Computed values

Formula  Symmetry  Case  Theory  Result
Mg2Mn3AlTe8  R-3m, no. 166  -  SevenNet-0 (machine-learned potential)  V/N 29.5 Å³ per atom
GeSb2Se2Te2  -  freestanding sheet  r2SCAN  E_vac − E_CBM 4.58 eV